Computed values

1. CaPO₃ [R3̄, rhombohedral]: DFT-PBEsol (remark: without LO-TO splitting) ω_max(Γ) 703 cm^-1
2. Ga₅PAs₄ [Imm2, orthorhombic]: DFT-r2SCAN formation energy per atom -0.47 eV atom⁻¹
3. ScSe4 [P4/mcc]: rSCAN (remark: doubtful: it includes the strain energy of another functional's geometry) formation energy per atom -0.85 eV atom⁻¹
4. TaF4 [I4/mmm]: rVV10 average volume per atom 13.2 Å³/atom
5. PbSi5 [Fmm2], -1% uniaxial strain along [100]: AM05 mean density of states in a window of roughly ±0.4 eV centred on EF 0.134 states/eV per atom
6. Ba₂MnS₄ [Fmmm, orthorhombic]: BEEF-vdW (remark: not the ground state) mean density of states in a window of roughly ±0.4 eV centred on EF 0.669 states/eV per atom, maximum site-projected spin moment 3.001 μB
7. Sc₄Co₃ [R3̄m, rhombohedral], on the lattice of Sc4Ir3: SOGGA11 mean density of states in a window of roughly ±0.2 eV centred on EF 0.792 states/eV per atom
8. Cu₃AsS₄ [P4̄3m, cubic], +3% uniaxial strain along [001], other dimensions held: r²SCAN+D4 mean density of states in a window of roughly ±0.2 eV centred on EF 0.315 states/eV per atom